SnGeCO (space group P3m1, trigonal) | r²SCAN | heat of formation 0.15 eV per atom
2H-InCuO₂ | GW (G0W0@PBEsol) | theoretical bandgap energy 1.48 eV